H loss from cyclo[C(CH3)(O)CHCHCHCH]* to the surface, giving cyclo[C(CH3)(O)CHCCHCH]* + H*, on Rh(100) was studied in rev-vdW-DF2 (remark: not checked against measurements), where its reaction energy (each species adsorbed separately) equals 0.45 eV.
Within r2SCAN meta-GGA, Be on Ga's site next to Ge on Ga's site in beta-Ga2O3 in C2/m (in its lowest form at each charge) (remark: the supercell may bias an open shell's anisotropy; not checked against measurements) is found to have a slope of the formation energy with tensile biaxial strain in the (001) plane (charge +1, Fermi level at the valence band top) of 138 meV/% and a slope of the formation energy with tensile strain under uniaxial stress along [100] (charge +1, Fermi level at the valence band top) of 19 meV/%.
Within transition-state theory on RPBE//r2SCAN+rVV10, the reaction O-H* + AlH3(NEtMe2) → O-AlH2(NEtMe2)* + H2 (first ligand exchange) on SiO2(101) (α-cristobalite, 4.9 single silanols/nm²) (1.63 nm² supercell) (remark: r2SCAN+rVV10 missed its lab check on barriers) is found to have a log10 of the rate constant of crossing the barrier in s⁻¹ (from the adsorbed state, 100 °C) of 3.6.
Within LAK ΔSCF on r2SCAN geometries, a Ga atom (with a share of the trapped electrons; neighbours O at 1.87, 1.90 and 1.94 Å; nearest metal Ga at 2.44 Å; 1.76 Å from the defect) at an O vacancy (charge 0; the missing O was bonded to 1 In and 2 Ga; nearest metals Ga at 1.7 Å, Ga at 1.8 Å, In at 2.6 Å, In at 3.2 Å and Zn at 3.5 Å) in amorphous In-Ga-Zn-O (In:Ga:Zn = 2:3:1) (remark: not checked against measurements; a learned potential made the glass) is found to have a core-level Ga 2p binding-energy shift (relative to its element's mean in the defect-free film) of -0.42 eV.
A gallium-for-magnesium substitution paired with the hydrogen interstitial in rock-salt magnesia (charge 0, atom: O with 5 Mg at 1.92 to 2.18 Å, 2.0 Å from the defect) was studied in r2SCAN ΔSCF (remark: such values missed their lab check), where its core-level O 1s binding-energy shift (relative to the perfect crystal) equals -1.05 eV, its initial-state part of the O 1s shift (relative to the perfect crystal) equals -0.90 eV and its final-state (screening) part of the O 1s shift (relative to the perfect crystal) equals -0.15 eV.
Within HSE06 ΔSCF on r2SCAN+rVV10 geometries, a C atom (in C12H30HfN3; bonded to 2 H, N and C; one of 6 alike) of the adsorbed product of the step O-H* + Hf(NEt2)4 → O-Hf(NEt2)3* + HNEt2 on hydroxyl-covered (0001) face of alpha-Al2O3 bearing 15.3 bridged OH groups per square nanometre (coverage 0.73 × 10¹⁴ cm⁻²) (remark: not checked against measurements; the product may have lower forms) is found to have a core-level C 1s binding-energy shift (relative to C bonded to 2 H, N and C in gaseous Hf(NEt2)4, a mean over 8 such atoms) of -1.53 eV.
Within r2SCAN-D4//ωB97X-D3(BJ), the gas-phase ligand exchange VCl4 + SiH(CH3)3 → VHCl3 + SiCl(CH3)3 (remark: not checked against measurements) is found to have an activation enthalpy at 298 K (from separated reactants, doublet path) of 74.1 kJ/mol.
Within harmonic transition-state theory on r2SCAN+rVV10//rev-vdW-DF2, cyclo[CH(SiI)CHCHCHCH](ads) → cyclo[CH(Si)CHCHCHCH](ads) + I(ads) on Si-terminated HfSi(210) (axis convention b < c < a) (remark: the same calculation in rev-vdW-DF2 missed its lab check on barriers) is found to have a log10 of the forward rate constant in s⁻¹ (200 °C) of 9.6, a log10 of the forward rate constant in s⁻¹ (300 °C) of 10.1, a log10 of the forward rate constant in s⁻¹ (400 °C) of 10.4 and a log10 of the backward rate constant in s⁻¹ (300 °C, per site at unit coverages) of 12.3.
the aqueous cleavage of the Ge-H bond of GeH2(GeH3)-H (a cluster model of germanium) by acid hydrolysis with H3O⁺ (direct mechanism with no adduct intermediate, 3 additional explicit waters, etchant concentration 1 mol/L) was studied in r2SCAN-D4/SMD//B3LYP-D4 (remark: this method missed its lab check), where its Gibbs energy of the reactant complex relative to the separated reactants (25 °C) equals 30.3 kJ/mol, its Gibbs energy of the transition state relative to the separated reactants (Ge-O forms, Ge-H breaks and 2 H transfers, 25 °C) equals 132.7 kJ/mol and its Gibbs energy of the product complex relative to the separated reactants (25 °C) equals 28.4 kJ/mol.
the reaction Ni(tmeda)Cl2(g) + 1/2 N2H4(g) → Ni(s) + tmeda(g) + 1/2 N2(g) + 2 HCl(g) (tmeda: tetramethylethylenediamine) was studied in rev-vdW-DF2 (remark: this method missed its lab check, putting depositions too far uphill), where its electronic reaction energy equals 0.54 eV, its reaction free energy with each gas at 1 bar (200 °C) equals -1.29 eV, its reaction free energy with each gas at 1 bar (300 °C) equals -1.59 eV and its reaction free energy with each gas at 1 bar (400 °C) equals -1.91 eV.
MoO2Br2* → MoO2Br* + Br* on Mo(321) precovered with 6.3 Br/nm² (surface cell area 1.11 nm²) was studied in RPBE//rev-vdW-DF2 (remark: the saddle has no imaginary mode on a rigid slab; the layer rearranges into a higher form than its reference, and a lower one may exist; the clean surface's value is doubtful), where its energy of the transition state less that on the clean surface, both relative to the gas equals 3.83 eV.
A Si dangling bond (backed by three Si, a centre of the Pb family) near the interface of Si(110)/SiO2/HfO2 system (0.8 Å into the Si from interface 4, the lower (110) face of Si against SiO2, total charge 0, reaction: Si• + H2 → Si-H + H) was studied in r2SCAN + harmonic transition-state theory (remark: one path at one site in one model; the released atom ends up bonded, not free; only H's modes are counted; no tunnelling; the same calculation in HSE06 missed its lab check), where its kinetic isotope effect on the forward rate, hydrogen over deuterium (at 125 °C) equals 4.2, its kinetic isotope effect on the forward rate, hydrogen over deuterium (at 400 °C) equals 2.8, its kinetic isotope effect on the reverse rate, hydrogen over deuterium (at 125 °C) equals 4.4 and its kinetic isotope effect on the reverse rate, hydrogen over deuterium (at 400 °C) equals 2.4.